First-principles data

## o-hafnium(IV) oxide in Pca21, Hf-site Si neighboring Hf-site Al, most stable geometry for each charge state
r²SCAN results
remark: not checked against measurements
lowest principal value of the elastic dipole (positive if it expands the crystal) (charge -1, Fermi level at the valence band top): -13.1 eV
middle principal value of the elastic dipole (positive if it expands the crystal) (charge -1, Fermi level at the valence band top): 4.9 eV
highest principal value of the elastic dipole (positive if it expands the crystal) (charge -1, Fermi level at the valence band top): 13.3 eV

## ordered Hf0.5Zr0.5O2 in Pc, Hf-site Ti neighboring Hf-site Mg, atomically ordered alloy, global-minimum geometry for each charge state q
r²SCAN results
remark: the pair may not be bound; the supercell may bias an open shell's anisotropy; not checked against measurements
lowest principal value of the elastic dipole (positive if it expands the crystal) (charge -3, Fermi level at the valence band top): -2.2 eV
middle principal value of the elastic dipole (positive if it expands the crystal) (charge -3, Fermi level at the valence band top): 6.9 eV
highest principal value of the elastic dipole (positive if it expands the crystal) (charge -3, Fermi level at the valence band top): 7.9 eV

## theta-aluminum(III) oxide, O-site N neighboring O-site N, most stable geometry for each charge state
DD-r2SCAN results
remark: the pair may not be bound; not checked against measurements
lowest principal value of the elastic dipole (positive if it expands the crystal) (charge -2, Fermi level at the valence band top): 8.3 eV
middle principal value of the elastic dipole (positive if it expands the crystal) (charge -2, Fermi level at the valence band top): 10.7 eV
highest principal value of the elastic dipole (positive if it expands the crystal) (charge -2, Fermi level at the valence band top): 12.0 eV

## 4H-carborundum, Si-site vanadium neighboring Si-site P, most stable geometry for each charge state
HSE06 results
remark: not checked against measurements
lowest principal value of the elastic dipole (positive if it expands the crystal) (charge 0): 1.6 eV
middle principal value of the elastic dipole (positive if it expands the crystal) (charge 0): 4.9 eV
highest principal value of the elastic dipole (positive if it expands the crystal) (charge 0): 7.7 eV

## aluminium nitride, Al-site Hf neighboring Al-site Hf, most stable geometry for each charge state
HSE06 results
remark: the spin is unsure; not checked against measurements
lowest principal value of the elastic dipole (positive if it expands the crystal) (charge 0): 15.9 eV
middle principal value of the elastic dipole (positive if it expands the crystal) (charge 0): 24.2 eV
highest principal value of the elastic dipole (positive if it expands the crystal) (charge 0): 31.9 eV

## HfSiO4 in I41/amd, Al on Si's site next to N on O's site, in its lowest form at each charge
DD-r2SCAN results
remark: the supercell may bias an open shell's anisotropy; not checked against measurements
lowest principal value of the elastic dipole (positive if it expands the crystal) (charge +3, Fermi level at the valence band top): 1.1 eV
middle principal value of the elastic dipole (positive if it expands the crystal) (charge +3, Fermi level at the valence band top): 11.2 eV
highest principal value of the elastic dipole (positive if it expands the crystal) (charge +3, Fermi level at the valence band top): 22.1 eV

## bixbyite In2O3 in Ia-3, Hf on In's site next to N on O's site, in its lowest form at each charge
r²SCAN results
remark: the pair may not be bound; not checked against measurements
lowest principal value of the elastic dipole (positive if it expands the crystal) (charge +2, Fermi level at the valence band top): 0.0 eV
middle principal value of the elastic dipole (positive if it expands the crystal) (charge +2, Fermi level at the valence band top): 4.0 eV
highest principal value of the elastic dipole (positive if it expands the crystal) (charge +2, Fermi level at the valence band top): 8.2 eV

## hexagonal lanthanum sesquioxide, interstitial O neighboring La-site Y, most stable geometry for each charge state
HSE06 results
remark: not checked against measurements
lowest principal value of the elastic dipole (positive if it expands the crystal) (charge 0): 0.7 eV
middle principal value of the elastic dipole (positive if it expands the crystal) (charge 0): 3.7 eV
highest principal value of the elastic dipole (positive if it expands the crystal) (charge 0): 10.3 eV

## cubic yttrium sesquioxide in Ia-3, Y-site Sb, most stable geometry for each charge state
HSE06 results
remark: not checked against measurements
lowest principal value of the elastic dipole (positive if it expands the crystal) (charge 0): 2.2 eV
middle principal value of the elastic dipole (positive if it expands the crystal) (charge 0): 2.2 eV
highest principal value of the elastic dipole (positive if it expands the crystal) (charge 0): 2.5 eV

## germanium, lattice vacancy neighboring substitutional C, most stable geometry for each charge state
r²SCAN results
remark: the spin is unsure
lowest principal value of the elastic dipole (positive if it expands the crystal) (charge 0): -24.4 eV
middle principal value of the elastic dipole (positive if it expands the crystal) (charge 0): -15.6 eV
highest principal value of the elastic dipole (positive if it expands the crystal) (charge 0): -2.1 eV

## cassiterite (tin(IV) oxide), Sn-site Ca, most stable geometry for each charge state
DD-r2SCAN results
remark: the supercell may bias an open shell's anisotropy; not checked against measurements
lowest principal value of the elastic dipole (positive if it expands the crystal) (charge -1, Fermi level at the valence band top): 16.4 eV
middle principal value of the elastic dipole (positive if it expands the crystal) (charge -1, Fermi level at the valence band top): 16.9 eV
highest principal value of the elastic dipole (positive if it expands the crystal) (charge -1, Fermi level at the valence band top): 19.5 eV

## gallium mononitride, Ga-site Mg neighboring Ga-site Ca, most stable geometry for each charge state
HSE06 results
remark: not checked against measurements
lowest principal value of the elastic dipole (positive if it expands the crystal) (charge -1, Fermi level at the valence band top): 14.4 eV
middle principal value of the elastic dipole (positive if it expands the crystal) (charge -1, Fermi level at the valence band top): 18.7 eV
highest principal value of the elastic dipole (positive if it expands the crystal) (charge -1, Fermi level at the valence band top): 18.7 eV